Calculated properties

We ran r2SCAN meta-GGA on Ba$_6$Sr$_4$Ac$_2$Cu$_3$O$_6$N$_6$ (Immm) (remark: the magnetic order is undecided) and found that its total magnetic moment per atom is 0.04 μ_B/atom.

When PmNiSi$_2$ (Cmcm) is calculated with r2SCAN meta-GGA (remark: 4f moments left out), the total magnetic moment per atom is 0.00 μ_B/atom.

We ran r2SCAN+rVV10 on Ni$_7$PdGa$_{16}$S$_{32}$ (C2/m) and found that its bulk modulus B$_0$ is 46 GPa.

We ran the study of adsorption in HSE06+D4 (starting from r2SCAN's structures) on Mg$_2$CdO$_3$(10$\bar{1}$2) (P$\bar{3}$m1) (remark: at this coverage) and found that its ΔE$_{ads}$ of H (HSE06-D4) is 0.34 eV.

When Re$_2$Mn$_4$Fe$_8$Si$_4$Bi$_5$ (Cmmm) (face: (1 1 1)) is calculated with a learned potential, on slabs that it relaxed and DFT didn't, the weighted surface energy ⟨γ⟩ from the Wulff construction (slabs optimised with an ML potential, not with DFT) is 0.87 J m-2, the relative area of the predominant {hkl} family on the equilibrium crystal shape (ECS), from MLIP-optimized slabs without DFT reoptimization is 31 %, the flatness of the Wulff polyhedron based on surface slabs relaxed only with a machine-learned force field is 1.04, the elongation of the Wulff construction from slabs optimized with a machine learning interatomic potential but not with DFT is 1.12, the Wulff shape sphericity (MLIP-relaxed slabs, no DFT relaxation) is 0.88 and the Wulff area fraction of {111} from slabs relaxed with a machine-learned potential and not with DFT is 26 %.

When KCoO$_2$ (R$\bar{3}$m) is calculated with r2SCAN+U+rVV10, the mass density is 4.96 g/cm3 and the decomposition energy ΔE$_d$ (compound minus competing phases) is 45 meV atom⁻¹. Experiment gives KCoO2 (tetragonal, P4/nmm) a density of 3.65 g/cm³ (powder, directly measured, not X-ray density).

We ran r2SCAN meta-GGA on ZrAgHg (Pnma) and found that its bulk modulus B$_0$ is 102 GPa.

When Bi$_2$S (P$\bar{3}$m1) is calculated with r2SCAN+rVV10, the enthalpy of formation is -0.20 eV atom⁻¹.